Simulation summary

DFT-r2SCAN gives ordered In0.125Ga0.875As [#216] an optical dielectric constant calculated with r2SCAN of 11.99. DFT-r2SCAN predicts that BaHgS2 [#26] has an optical dielectric constant calculated with r2SCAN of 5.97. DFT-r2SCAN gives aluminum arsenate [#82] an optical dielectric constant calculated with r2SCAN of 2.30. DFT-r2SCAN gives GaNaTe2 [#140] an optical dielectric constant calculated with r2SCAN of 8.35. DFT-r2SCAN gives Li2Ga2GeS6 [Fdd2] an optical dielectric constant calculated with r2SCAN of 4.65. DFT-r2SCAN predicts that Cu2Ga2TeSe3 [C2] has an optical dielectric constant calculated with r2SCAN of 10.25. DFT-r2SCAN predicts that chalcopyrite CuAlSe2 [I-42d] has an optical dielectric constant calculated with r2SCAN of 6.95. As measured, CuAlSe2 (I-42d) has an electronic permittivity of 6.3 (chalcopyrite, from refractive index squared). DFT-r2SCAN predicts that sulfur trioxide [#14] has an optical dielectric constant calculated with r2SCAN of 2.47. DFT-r2SCAN predicts that holmium oxysulfide [#164] has an optical dielectric constant calculated with r2SCAN of 4.77. DFT-r2SCAN gives NdO15P5Rb2 [#9] an optical dielectric constant calculated with r2SCAN of 2.52. DFT-r2SCAN gives NaYSe2 [R-3m] an optical dielectric constant calculated with r2SCAN of 5.35. DFT-r2SCAN predicts that AgKO [#139] has an optical dielectric constant calculated with r2SCAN of 3.65. DFT-r2SCAN predicts that La3BiO7 [Cmcm] has an optical dielectric constant calculated with r2SCAN of 4.59. DFT-r2SCAN predicts that Mg4ZnO5 [I4/m] has an optical dielectric constant calculated with r2SCAN of 3.30. DFT-r2SCAN predicts that MgZr(BO3)2 [R-3] has an optical dielectric constant calculated with r2SCAN of 3.39. DFT-r2SCAN predicts that Cu3ScSe3 [#148] has an optical dielectric constant calculated with r2SCAN of 11.73.